With r2SCAN, we obtain for monoclinic In<sub>2</sub>GaAlSb<sub>4</sub> in Cm, No. 8 a computed E<sub>g</sub>^dir of 0.307 eV.

Calculations on cubic Li<sub>3</sub>P (trilithium phosphide) in Pm-3n, No. 223 with vdW-DF3-opt1 yield a computed E<sub>g</sub>^dir of 1.107 eV.

Calculations on orthorhombic MgCd<sub>2</sub>Te<sub>3</sub> in Cmc2<sub>1</sub>, No. 36 (under uniaxial strain of -0.75% in the [001] direction) with LDA yield a computed E<sub>g</sub>^dir of 1.066 eV.

Calculations on tetragonal NaAg<sub>4</sub>Br<sub>5</sub> in I4/mmm, No. 139 (under biaxial strain of -0.8% in the (001) plane) with HSE06 yield a computed E<sub>g</sub>^dir of 3.574 eV, an energy relative to the unstrained structure of 0.503 meV per atom and an average in-plane stress (tensile positive) of -0.412 GPa.